Computed values

formula  space group  method  minimum optical phonon frequency ω_min at the Γ point (imaginary modes negative) [1/cm]
Ti3NbC2N2  R3m, No. 160  PET-OMat-S (machine-learned potential)  115.0